DFT results

Q: What does r2SCANh give for Bi2S3 [P-3m1]?
A: The magnetization M is 0.00 μB/atom.

Q: What does DFT (r2SCAN) give for Ba1 Ir2 P2 [I4/mmm, #139]?
A: The magnetization M is 0.00 μB/atom.

Q: What does DFT (r2SCAN) give for ordered Ba$_{0.5}$Sr$_{0.5}$S$_{2}$ [P4/nbm, #125]?
A: The magnetization M is 0.00 μB/atom.

Task: estimate the DFT (PBE) result for LuTaOs2Si [P4/mbm].
Answer: magnetization M 0.00 μB/atom

Task: estimate the DFT (r2SCAN) result for spinel-like CoLiO2.
Answer: magnetization M 0.00 μB/atom

Q: What does r2SCAN+rVV10 give for Cl2 In2 Sr1 Te2 [P3m1, #156]?
A: The magnetization M is 0.00 μB/atom.

Q: What does r2SCAN+rVV10 give for Cu3 Mn5 Sn1 Ti1 [Cm, #8]?
A: The magnetization M is 0.00 μB/atom.

Q: What does DFT (r2SCAN) give for Ag2 In2 S5 Zn1 [Cm, #8]?
A: The magnetization M is 0.00 μB/atom.

Task: estimate the hybrid DFT (HSE06) result for Ba1 Hf2 O6 Yb1 [Pmc2$_{1}$, #26].
Answer: magnetization M 0.00 μB/atom

Q: What does DFT (PBE) give for Cu2 Ge1 Se3 [P3, #143]?
A: The magnetization M is 0.00 μB/atom.

Task: estimate the r2SCAN+D4 result for I2 N2 Nb1 Y1 [C2/m, #12].
Answer: magnetization M 0.00 μB/atom

Task: estimate the HSEsol result for wurtzite MgTe [P6$_{3}$mc, #186].
Answer: magnetization M 0.00 μB/atom